Simulation summary

| Compound | Case | Theory | Remark | Harmonic wavenumber [1/cm] |
|---|---|---|---|---|
| H/Si(001)-(2×1) | gain peak (mostly the Si-H stretch of SiH bonded to two Si) in the infrared difference spectrum (after less before, reacting groups only, field normal to the surface, 20 cm-1 line width) of the step H* + H* → H2(g) (with both atoms from the first of two neighbouring top atoms that aren't dimerised (SiH-H and SiH-H); each site atom also has an outer H), 2.4 nm² cell | r2SCAN+rVV10 | the product may have lower forms | 2171 |